[r²SCAN] TmZrGa4 in C2/m (remark: 4f moments left out): magnetic moment = 0.00 μB per atom
[r²SCAN+rVV10] ordered In2Se1.75S1.25 in #44: magnetic moment = 0.00 μB per atom
[r²SCAN] HfFeSb in #216: magnetic moment = 0.33 μB per atom
[HSE] Tl4HfTiO10 in P21/m: magnetic moment = 0.00 μB per atom